Calculated properties

- AlH(N(CH3)3) adsorbed on Al-terminated γ-TiAl(110): rev-vdW-DF2 shortest bond from adsorbate Al to surface Ti 2.56 Å, shortest bond from adsorbate Al to surface Al 2.56 Å, shortest bond from adsorbate H to surface Al 1.80 Å, Al-N bond length within the adsorbate 2.08 Å, C-N bond length within the adsorbate 1.49 Å, Al-H bond length within the adsorbate 1.79 Å
- AlBr₂ surface species on an Al₃Ti(110) slab with aluminum termination: rev-vdW-DF2 shortest bond from adsorbate Al to surface Ti 2.58 Å, shortest bond from adsorbate Al to surface Al 2.89 Å, shortest bond from adsorbate Br to surface Al 2.80 Å, Al-Br bond length within the adsorbate 2.41 Å